First-principles data

Formula, Case, Theory, Remark, Relative TS energy (separated reactants = 0) [eV]
"hydroxylated α-cristobalite SiO2(101) (4.9 OH/nm², single silanols)", "etch step (*O)3SiF + HCl(g) + NH3(g) → (*O)2SiClF + *OH + NH3(g) (HCl breaking the Si-O back bond, with NH3 as the proton's relay), periodic slab with a lateral area of 1.63 nm²", r2SCAN+rVV10, this method missed its lab check on barriers; a higher saddle may lie on the way; the saddle covers only a later part of the step, 0.08